First-principles data

Q: What does r²SCAN give for hexagonal CoS8V3 [P63mc, #186]?
A: The electronic density of states at the Fermi level N(E_F) is 0.42 per eV per atom.

Q: What does HSE give for monoclinic KNpO8V2 [C2/m, #12]?
A: The theoretical direct band gap is 2.88 eV.